First-principles data

The (011) facet of monoclinic strontium aluminate was studied in DFT (r2SCAN), where its specific surface energy equals 1.5 J m-2. The (101) facet of Tl₂₄CaZn₇Cl₄₀ [No. 119] was studied in DFT (r2SCAN), where its specific surface energy equals 0.2 J m-2. Within RPBE, the (312) facet of W₂B (ditungsten boride) [No. 140] is found to have a specific surface energy of 3.1 J m-2. Within r²SCAN+rVV10, the (110) facet of K₂WO₄ (dipotassium tungstate) [No. 12] is found to have a specific surface energy of 0.4 J m-2. The (100) facet of Rb₃TlO₃ [No. 14] was studied in DFT (r2SCAN), where its specific surface energy equals 0.3 J m-2. Within DFT (r2SCAN), the (100) facet of Pd₃Te₂ [No. 63] is found to have a specific surface energy of 0.6 J m-2. The (010) facet of CdSbP [No. 33] was studied in r²SCAN+rVV10 (remark: may be polar), where its specific surface energy equals 0.6 J m-2. The (10-4) surface of Zr3Mn2Ni4 [P-1] was studied in DFT (r2SCAN), where its specific surface energy equals 2.2 J m-2.